Calculated properties

[DFT-r2SCAN] CoLiSb [No. 216]: magnetic moment per atom = 0.00 Bohr magnetons per atom
[DFT-r2SCAN] BeTi2P [No. 31]: magnetic moment per atom = 0.00 Bohr magnetons per atom
[DFT-r2SCAN] LiSrGaAs2 [P3m1]: magnetic moment per atom = 0.00 Bohr magnetons per atom
[r2SCAN+U] V2MoO6 [P21/c]: magnetic moment per atom = 0.44 Bohr magnetons per atom
[DFT-PBEsol] TlPO4 [Cmcm]: magnetic moment per atom = 0.00 Bohr magnetons per atom
[HSE06+D3] AuNaCO3 [No. 65]: magnetic moment per atom = 0.00 Bohr magnetons per atom
[DFT-r2SCAN] Ga2PtRh2Y [No. 65]: magnetic moment per atom = 0.00 Bohr magnetons per atom
[DFT-r2SCAN] Np2CaO6 [No. 15] (remark: the magnetic order is undecided): magnetic moment per atom = 0.44 Bohr magnetons per atom
[r2SCAN+U] CrBiF8 [No. 15] (remark: the magnetic order is undecided): magnetic moment per atom = 0.30 Bohr magnetons per atom
[DFT-r2SCAN] SnAgF6 [No. 2]: magnetic moment per atom = 0.00 Bohr magnetons per atom
[HSEsol] BaTeO2 [C2/m]: magnetic moment per atom = 0.00 Bohr magnetons per atom
[DFT-r2SCAN] iron(III) tantalate [No. 13]: magnetic moment per atom = 0.00 Bohr magnetons per atom
[DFT-PBEsol] Pt2CrV [No. 123]: magnetic moment per atom = 0.00 Bohr magnetons per atom
[DFT-r2SCAN] Pd2RhCoFe4 [No. 139]: magnetic moment per atom = 2.03 Bohr magnetons per atom
[DFT-r2SCAN] FeNa2IO6 [No. 14]: magnetic moment per atom = 0.00 Bohr magnetons per atom
[DFT-PBE] ScCeSbH [No. 139]: magnetic moment per atom = 0.41 Bohr magnetons per atom